Simulation summary

[r2SCAN+D3(BJ)] Hf3Se2 in I4/mmm, +1.5% uniaxial strain along [110], other dimensions held: mean nearest-neighbor separation = 2.733 Å, min. Se–1NN distance = 2.707 Å, distance from selenium to the furthest atom in its first coordination sphere = 2.838 Å